Compound; Space group; Case; measured; Functional; Result
TiPdGe; P-6m2, hexagonal; -; -; DFT (r2SCAN); "lattice parameter a 4.283 angstrom; lattice parameter c 2.903 angstrom; density ρ 8.171 g cm⁻³; mean NN distance 2.604 angstrom; minimum distance between any two atoms 2.473 angstrom"
stannite Cu2ZnGeS4; I-42m; P substituting for Cu, 1 in 10; undoped Cu2ZnGeS4 (stannite, I-42m): band gap = 2.25 eV (300 K, direct); hybrid DFT (HSE06); "theoretical largest E_g near the Fermi energy 1.422 eV; theoretical HOMO-LUMO gap 1.422 eV"